Computed values

- Ca₂RuCuZn₆ [C2/m]: PET-OMat-S (machine-learned potential) bulk modulus 56 GPa
- Sn₇Si₅ [Cm]: PET-OMat-S (machine-learned potential) bulk modulus 42 GPa
- W₆Si₃CN₂ [P2]: DFT (r2SCAN) bulk modulus 270 GPa
- Ti₃Ir₂NiGa₃ [P6̄2m]: MACE-MPA-0 (machine-learned potential) bulk modulus 146 GPa
- La₃NdS₄F₄ [I4mm]: SevenNet-0 (machine-learned potential) bulk modulus 88 GPa
- Sc₁₀Ag₈TlCd [I4/mmm]: PET-MAD-S 1.6 (machine-learned potential) bulk modulus 79 GPa
- Ba₅TaNb₃O₁₅ [P3m1]: MACE-MPA-0 (machine-learned potential) bulk modulus 109 GPa
- Mg2Cd2Te3Se [C2]: MACE-MPA-0 (machine-learned potential) bulk modulus 35 GPa